We ran r²SCAN on CuRhTa (Ama2) and found that its position of the reflectivity dip is 740 nm and its reflectance at the dip is 45 %.
We ran r²SCAN on Na3Tl3IrO8 (R-3m) and found that its Bader volume averaged over Na sites is 8.3 Å3, its Bader volume averaged over Tl sites is 17.7 Å3, its Bader volume averaged over Ir sites is 11.8 Å3 and its Bader volume averaged over O sites is 14.7 Å3.
When Sr3Al2As4 (Pnnm) is calculated with r2SCAN + spin-orbit coupling, the spin-orbit-induced spin splitting in the valence band is 0.00 meV, the valence-band spin-splitting coefficient α is 0.00 eV Å, the conduction-band spin splitting is 0.00 meV and the CB spin-splitting coefficient α is 0.00 eV Å.
We ran r2SCAN+rVV10 on BiLaTeY (R3m) and found that its Bader volume averaged over La sites is 24.8 Å3, its Bader volume averaged over Y sites is 17.6 Å3, its Bader volume averaged over Bi sites is 44.7 Å3 and its Bader volume averaged over Te sites is 42.9 Å3.
We ran r2SCAN + spin-orbit coupling on Te3Th (Cmcm) and found that its spin-orbit-induced spin splitting in the valence band is 0.00 meV, its valence-band spin-splitting coefficient α is 0.00 eV Å, its conduction-band spin splitting is 0.00 meV and its CB spin-splitting coefficient α is 0.00 eV Å.
When Mo2NdO9Sb (C2/c) is calculated with HSE06 (remark: 4f levels left out), the calculated bandgap is 4.3 eV.
We ran r²SCAN on NbNiPd (Pmmn) and found that its mean Bader charge on niobium atoms is 1.14 e, its mean Bader charge on nickel atoms is -0.48 e and its mean Bader charge on palladium atoms is -0.66 e.
When S6Tl2UY2 (C2/m) is calculated with r2SCAN+rVV10 shifted to the HSE06 gap, the calculated absorption onset relative to the band gap is 0.17 eV, the direct absorption onset at α = 10 μm⁻¹ is 4.33 eV, the direct absorption coefficient at 589 nm is 0.00 per μm and the ideal PCE at 0.5 μm absorber thickness (direct transitions only) is 4.3 %.